PBEsol run on NaLiTa2O6 (No. 146) finished: electron effective mass = 2.41 m0
PBEsol run on Ti4PdPt3Si4 (No. 215) finished: electron effective mass = 0.52 m0
revPBE+D3(BJ) run on Mg2SnBr6 (No. 12) finished: electron effective mass = 3.09 m0
LDA run on In3Al2As5 (No. 44) finished: electron effective mass = 0.03 m0